Simulation summary

A Mo_i center in 4H-SiC (No. 186) (4H polytype, charge +3, spin 3/2, about C3v symmetry, nucleus: C with 4 Si at 1.76 to 1.89 Å, 4.02 Å from the atom with the most spin, mean of 3 alike) was studied in r²SCAN on HSE06 geometries (remark: the ground state is unsure), where its net unpaired spin inside the atomic Voronoi polyhedron equals 0.026 electrons.
Si on Hf's site next to a vacancy of O in HfO2 (Pca21) (charge +1, spin 1/2, on the O site with 4 Hf at a mean 2.18 Å, about C1 symmetry, nucleus: Hf with 6 O at 2.03 to 2.23 Å, 3.48 Å from the atom with the most spin) was studied in DD-PBE0 on HSE06 geometries (remark: the electron may be partly the host's own), where its net unpaired spin inside the atomic Voronoi polyhedron equals 0.204 electrons.